First-principles data

[PBEsol] ordered Sn0.5Ge0.25Si0.25 (space group P-4m2, no. 115): mean atomic volume = 28 A^3/atom